hybrid DFT (HSE06) run on tetragonal scandium orthotantalate in P-4m2 finished: computed Eg = 4.1 eV
DFT-PBEsol run on trigonal MnPt₂Co₉ in P-3m1 finished: computed Eg = 0.0 eV